When substitutional tin on the phosphorus site in zinc-blende GaP (ground-state configuration in each charge state) is calculated with DFT-HSE06 (remark: the spin is unsure; not checked against measurements), the minimum eigenvalue of the elastic dipole tensor P(q = +1), electron chemical potential at the VBM (positive for a defect that expands the host) is 7.0 eV, the P2 (principal elastic dipole components ordered P1 ≤ P2 ≤ P3, positive = expansive), q = +1, EF = E_VBM is 7.0 eV and the maximum principal elastic dipole, charge +1, EF − E_VBM = 0 (positive for expansion) is 13.9 eV. We ran DD-r²SCAN on a complex of substitutional phosphorus on the silicon site and substitutional sulfur on the carbon site in 4H-CSi (P6_3mc, No. 186) (ground-state configuration in each charge state) (remark: the pair may not be bound; not checked against measurements) and found that its minimum eigenvalue of the elastic dipole tensor P(q = +2), electron chemical potential at the VBM (positive for a defect that expands the host) is 5.3 eV, its P2 (principal elastic dipole components ordered P1 ≤ P2 ≤ P3, positive = expansive), q = +2, EF = E_VBM is 14.1 eV and its maximum principal elastic dipole, charge +2, EF − E_VBM = 0 (positive for expansion) is 19.5 eV. When a complex of substitutional barium on the hafnium site and substitutional strontium on the hafnium site in monoclinic HfO2 (P2_1/c, No. 14) (ground-state configuration in each charge state) is calculated with DD-r²SCAN (remark: the pair may not be bound; not checked against measurements), the minimum eigenvalue of the elastic dipole tensor P(q = -4), electron chemical potential at the VBM (positive for a defect that expands the host) is 14.0 eV, the P2 (principal elastic dipole components ordered P1 ≤ P2 ≤ P3, positive = expansive), q = -4, EF = E_VBM is 42.2 eV and the maximum principal elastic dipole, charge -4, EF − E_VBM = 0 (positive for expansion) is 45.3 eV. When a complex of substitutional lithium on the gallium site and substitutional tin on the gallium site in wurtzite GaN (ground-state configuration in each charge state) is calculated with DD-r²SCAN (remark: the spin is unsure; not checked against measurements), the minimum eigenvalue of the elastic dipole tensor P(q = +1), electron chemical potential at the VBM (positive for a defect that expands the host) is 9.5 eV, the P2 (principal elastic dipole components ordered P1 ≤ P2 ≤ P3, positive = expansive), q = +1, EF = E_VBM is 12.9 eV and the maximum principal elastic dipole, charge +1, EF − E_VBM = 0 (positive for expansion) is 14.3 eV. When a complex of a substitutional boron dopant and a substitutional germanium dopant in cubic diamond (C) (ground-state configuration in each charge state) is calculated with DD-r²SCAN, the minimum eigenvalue of the elastic dipole tensor P(q = +1), electron chemical potential at the VBM (positive for a defect that expands the host) is 21.9 eV, the P2 (principal elastic dipole components ordered P1 ≤ P2 ≤ P3, positive = expansive), q = +1, EF = E_VBM is 41.4 eV and the maximum principal elastic dipole, charge +1, EF − E_VBM = 0 (positive for expansion) is 41.4 eV. We ran DFT-PBEsol on interstitial Co in BN (F-43m) (in the lowest form on its migration path) (remark: a rival form or path lies close; not checked against measurements) and found that its minimum eigenvalue of the elastic dipole tensor P(q = +1), electron chemical potential at the VBM (positive for a defect that expands the host) is 26.8 eV, its P2 (principal elastic dipole components ordered P1 ≤ P2 ≤ P3, positive = expansive), q = +1, EF = E_VBM is 40.3 eV and its maximum principal elastic dipole, charge +1, EF − E_VBM = 0 (positive for expansion) is 40.3 eV. We ran DFT-r2SCAN on Ta on Sn's site in rutile SnO2 (P42/mnm) (in its lowest form at each charge) (remark: not checked against measurements) and found that its minimum eigenvalue of the elastic dipole tensor P(q = +1), electron chemical potential at the VBM (positive for a defect that expands the host) is -5.2 eV, its P2 (principal elastic dipole components ordered P1 ≤ P2 ≤ P3, positive = expansive), q = +1, EF = E_VBM is -3.8 eV and its maximum principal elastic dipole, charge +1, EF − E_VBM = 0 (positive for expansion) is -0.8 eV. When Hf on Al's site next to La on Al's site in alpha-Al2O3 (R-3c) (in its lowest form at each charge) is calculated with DD-r²SCAN (remark: not checked against measurements), the minimum eigenvalue of the elastic dipole tensor P(q = +1), electron chemical potential at the VBM (positive for a defect that expands the host) is 40.7 eV, the P2 (principal elastic dipole components ordered P1 ≤ P2 ≤ P3, positive = expansive), q = +1, EF = E_VBM is 53.7 eV and the maximum principal elastic dipole, charge +1, EF − E_VBM = 0 (positive for expansion) is 53.7 eV. When S on O's site next to a vacancy of O in β-Ga2O3 (C2/m) (in its lowest form at each charge) is calculated with DFT-r2SCAN (remark: not checked against measurements), the minimum eigenvalue of the elastic dipole tensor P(q = +2), electron chemical potential at the VBM (positive for a defect that expands the host) is 10.9 eV, the P2 (principal elastic dipole components ordered P1 ≤ P2 ≤ P3, positive = expansive), q = +2, EF = E_VBM is 18.7 eV and the maximum principal elastic dipole, charge +2, EF − E_VBM = 0 (positive for expansion) is 25.2 eV. We ran DFT-HSE06 on a complex of substitutional tellurium on the arsenic site and a gallium vacancy in zinc-blende AsGa (F-43m, No. 216) (ground-state configuration in each charge state) (remark: the spin is unsure) and found that its minimum principal component of the elastic dipole tensor for q = 0 (positive = expansive) is -2.2 eV, its intermediate principal elastic dipole component, charge 0 (sign convention: positive = expansive) is -1.9 eV and its largest principal value of the elastic dipole tensor in charge state 0 (positive for lattice expansion) is 2.0 eV. We ran DD-r²SCAN on an iron interstitial in β-N4Si3 (ground-state configuration in each charge state) (remark: the supercell may bias an open shell's anisotropy; not checked against measurements) and found that its minimum eigenvalue of the elastic dipole tensor P(q = +2), electron chemical potential at the VBM (positive for a defect that expands the host) is 0.8 eV, its P2 (principal elastic dipole components ordered P1 ≤ P2 ≤ P3, positive = expansive), q = +2, EF = E_VBM is 4.3 eV and its maximum principal elastic dipole, charge +2, EF − E_VBM = 0 (positive for expansion) is 5.7 eV. We ran DFT-HSE06 on a complex of substitutional fluorine on the oxygen site and substitutional titanium on the hafnium site in hafnon (HfO4Si) (ground-state configuration in each charge state) (remark: the supercell may bias an open shell's anisotropy; not checked against measurements) and found that its minimum eigenvalue of the elastic dipole tensor P(q = -1), electron chemical potential at the VBM (positive for a defect that expands the host) is 5.6 eV, its P2 (principal elastic dipole components ordered P1 ≤ P2 ≤ P3, positive = expansive), q = -1, EF = E_VBM is 8.0 eV and its maximum principal elastic dipole, charge -1, EF − E_VBM = 0 (positive for expansion) is 12.7 eV. When a complex of substitutional magnesium on the indium site and an indium vacancy in c-In2O3 (ground-state configuration in each charge state) is calculated with DFT-HSE06 (remark: the pair may not be bound; the supercell may bias an open shell's anisotropy; not checked against measurements), the minimum eigenvalue of the elastic dipole tensor P(q = -3), electron chemical potential at the VBM (positive for a defect that expands the host) is 3.8 eV, the P2 (principal elastic dipole components ordered P1 ≤ P2 ≤ P3, positive = expansive), q = -3, EF = E_VBM is 4.6 eV and the maximum principal elastic dipole, charge -3, EF − E_VBM = 0 (positive for expansion) is 9.1 eV. We ran DFT-HSE06 on Ga on Si's site next to S on O's site in alpha-quartz SiO2 (P3221) (in its lowest form at each charge) (remark: not checked against measurements) and found that its minimum eigenvalue of the elastic dipole tensor P(q = -1), electron chemical potential at the VBM (positive for a defect that expands the host) is 1.9 eV, its P2 (principal elastic dipole components ordered P1 ≤ P2 ≤ P3, positive = expansive), q = -1, EF = E_VBM is 4.8 eV and its maximum principal elastic dipole, charge -1, EF − E_VBM = 0 (positive for expansion) is 11.8 eV. When a complex of substitutional fluorine on the oxygen site and an oxygen vacancy in wurtzite BeO (P6_3mc, No. 186) (at the lowest point of the migration energy curve) is calculated with DFT-HSE06 (remark: a rival form or path lies close; not checked against measurements), the minimum eigenvalue of the elastic dipole tensor P(q = +1), electron chemical potential at the VBM (positive for a defect that expands the host) is -2.9 eV, the P2 (principal elastic dipole components ordered P1 ≤ P2 ≤ P3, positive = expansive), q = +1, EF = E_VBM is -1.8 eV and the maximum principal elastic dipole, charge +1, EF − E_VBM = 0 (positive for expansion) is 5.4 eV. When a complex of substitutional silicon on the zirconium site and substitutional strontium on the zirconium site in monoclinic O2Zr (P2_1/c, No. 14) (ground-state configuration in each charge state) is calculated with DD-r²SCAN (remark: not checked against measurements), the minimum eigenvalue of the elastic dipole tensor P(q = -2), electron chemical potential at the VBM (positive for a defect that expands the host) is 16.1 eV, the P2 (principal elastic dipole components ordered P1 ≤ P2 ≤ P3, positive = expansive), q = -2, EF = E_VBM is 23.7 eV and the maximum principal elastic dipole, charge -2, EF − E_VBM = 0 (positive for expansion) is 32.3 eV. We ran DFT-r2SCAN on substitutional vanadium on the germanium site in rutile GeO2 (ground-state configuration in each charge state) (remark: the supercell may bias an open shell's anisotropy; not checked against measurements) and found that its minimum principal component of the elastic dipole tensor for q = 0 (positive = expansive) is 0.9 eV, its intermediate principal elastic dipole component, charge 0 (sign convention: positive = expansive) is 2.5 eV and its largest principal value of the elastic dipole tensor in charge state 0 (positive for lattice expansion) is 4.9 eV. When a complex of a substitutional indium dopant and a substitutional selenium dopant in diamond cubic Si (ground-state configuration in each charge state) is calculated with DFT-r2SCAN, the minimum eigenvalue of the elastic dipole tensor P(q = +1), electron chemical potential at the VBM (positive for a defect that expands the host) is 8.8 eV, the P2 (principal elastic dipole components ordered P1 ≤ P2 ≤ P3, positive = expansive), q = +1, EF = E_VBM is 10.3 eV and the maximum principal elastic dipole, charge +1, EF − E_VBM = 0 (positive for expansion) is 10.3 eV. We ran DFT-HSE06 on a complex of substitutional hafnium on the lanthanum site and substitutional nitrogen on the oxygen site in hexagonal La2O3 (ground-state configuration in each charge state) (remark: not checked against measurements) and found that its minimum principal component of the elastic dipole tensor for q = 0 (positive = expansive) is -4.0 eV, its intermediate principal elastic dipole component, charge 0 (sign convention: positive = expansive) is -4.0 eV and its largest principal value of the elastic dipole tensor in charge state 0 (positive for lattice expansion) is 0.3 eV. When a tantalum-vacancy complex in Nb (Im-3m, No. 229) (at the lowest point of the migration energy curve) is calculated with RPBE (remark: the same calculation in PBEsol missed its lab check), the minimum principal component of the elastic dipole tensor (positive = expansive) is -7.9 eV, the intermediate eigenvalue of the elastic dipole tensor (positive for lattice expansion) is -7.7 eV and the largest eigenvalue of the defect force-dipole tensor (positive when the defect expands the lattice) is -7.5 eV. We ran DFT-HSE06 on a complex of a substitutional bismuth dopant and a substitutional sulfur dopant in alpha-Ge (ground-state configuration in each charge state) and found that its minimum eigenvalue of the elastic dipole tensor P(q = +1), electron chemical potential at the VBM (positive for a defect that expands the host) is 3.1 eV, its P2 (principal elastic dipole components ordered P1 ≤ P2 ≤ P3, positive = expansive), q = +1, EF = E_VBM is 3.1 eV and its maximum principal elastic dipole, charge +1, EF − E_VBM = 0 (positive for expansion) is 13.9 eV. We ran DD-r²SCAN on Si on Y's site next to Zr on Y's site in cubic Y2O3 (Ia-3) (in its lowest form at each charge) (remark: not checked against measurements) and found that its minimum principal component of the elastic dipole tensor for q = 0 (positive = expansive) is -17.7 eV, its intermediate principal elastic dipole component, charge 0 (sign convention: positive = expansive) is -11.8 eV and its largest principal value of the elastic dipole tensor in charge state 0 (positive for lattice expansion) is 1.5 eV. When a complex of substitutional yttrium on the zirconium site and a hydrogen interstitial in ordered Hf0.5Zr0.5O2 (Pc, No. 7) (atomically ordered alloy, global-minimum geometry for each charge state q) is calculated with DFT-r2SCAN (remark: not checked against measurements), the minimum eigenvalue of the elastic dipole tensor P(q = -2), electron chemical potential at the VBM (positive for a defect that expands the host) is 4.2 eV, the P2 (principal elastic dipole components ordered P1 ≤ P2 ≤ P3, positive = expansive), q = -2, EF = E_VBM is 11.0 eV and the maximum principal elastic dipole, charge -2, EF − E_VBM = 0 (positive for expansion) is 22.3 eV. When substitutional platinum on the gallium site in CuAu-I ordered In0.5Ga0.5As (P-4m2, No. 115) (atomically ordered alloy, global-minimum geometry for each charge state q) is calculated with DFT-HSE06 (remark: not checked against measurements), the minimum principal component of the elastic dipole tensor for q = 0 (positive = expansive) is -6.4 eV, the intermediate principal elastic dipole component, charge 0 (sign convention: positive = expansive) is -2.2 eV and the largest principal value of the elastic dipole tensor in charge state 0 (positive for lattice expansion) is 4.3 eV. When a complex of substitutional carbon on the arsenic site and substitutional silicon on the aluminum site in zinc-blende AlAs (ground-state configuration in each charge state) is calculated with DFT-r2SCAN (remark: not checked against measurements), the minimum principal component of the elastic dipole tensor for q = 0 (positive = expansive) is -17.3 eV, the intermediate principal elastic dipole component, charge 0 (sign convention: positive = expansive) is -15.8 eV and the largest principal value of the elastic dipole tensor in charge state 0 (positive for lattice expansion) is -15.8 eV. We ran DFT-r2SCAN on In on Zn's site next to a vacancy of Zn in wurtzite ZnO (P63mc) (in its lowest form at each charge) (remark: not checked against measurements) and found that its minimum eigenvalue of the elastic dipole tensor P(q = -1), electron chemical potential at the VBM (positive for a defect that expands the host) is -2.2 eV, its P2 (principal elastic dipole components ordered P1 ≤ P2 ≤ P3, positive = expansive), q = -1, EF = E_VBM is 5.5 eV and its maximum principal elastic dipole, charge -1, EF − E_VBM = 0 (positive for expansion) is 5.7 eV. We ran DFT-HSE06 on a complex of substitutional magnesium on the scandium site and an oxygen vacancy in cubic O3Sc2 (Ia-3, No. 206) (ground-state configuration in each charge state) (remark: the supercell may bias an open shell's anisotropy; not checked against measurements) and found that its minimum principal component of the elastic dipole tensor for q = 0 (positive = expansive) is -2.8 eV, its intermediate principal elastic dipole component, charge 0 (sign convention: positive = expansive) is -1.6 eV and its largest principal value of the elastic dipole tensor in charge state 0 (positive for lattice expansion) is -0.2 eV. When a complex of substitutional calcium on the aluminum site and substitutional lithium on the aluminum site in wurtzite AlN (P6_3mc, No. 186) (ground-state configuration in each charge state) is calculated with DD-r²SCAN (remark: not checked against measurements), the minimum principal component of the elastic dipole tensor for q = 0 (positive = expansive) is 8.4 eV, the intermediate principal elastic dipole component, charge 0 (sign convention: positive = expansive) is 19.9 eV and the largest principal value of the elastic dipole tensor in charge state 0 (positive for lattice expansion) is 28.3 eV. We ran DD-r²SCAN on substitutional gold on the zinc site in zinc-blende SeZn (F-43m, No. 216) (ground-state configuration in each charge state) (remark: not checked against measurements) and found that its minimum eigenvalue of the elastic dipole tensor P(q = +1), electron chemical potential at the VBM (positive for a defect that expands the host) is 0.9 eV, its P2 (principal elastic dipole components ordered P1 ≤ P2 ≤ P3, positive = expansive), q = +1, EF = E_VBM is 1.7 eV and its maximum principal elastic dipole, charge +1, EF − E_VBM = 0 (positive for expansion) is 6.9 eV.